DFT results

## rhombohedral Ta3W3Al2 (space group R32)
rev-vdW-DF2 results
remark: doubtful: it includes the strain energy of another functional's geometry
enthalpy of formation: -0.08 eV per atom

## tetragonal CaZnO2 (space group I41/amd)
PBEsol results
enthalpy of formation: -2.20 eV per atom

## hexagonal NbTaCo6 (space group P-6m2)
r2SCAN results
enthalpy of formation: -0.04 eV per atom

## orthorhombic BAlNP (space group Pmm2)
rSCAN results
enthalpy of formation: -0.43 eV per atom